* tetragonal ScCo4Al8 (space group I4/mmm, tetragonal), neutral Al_Co, cell size N_atoms = 26: SCAN+rVV10 electronic density of states near the Fermi level (within about 0.4 eV) 0.493 states/eV per atom
* Al3Ga3As2Sb4 (space group C222): DFT-PBEsol electronic density of states near the Fermi level (within about 0.4 eV) 0.367 states/eV per atom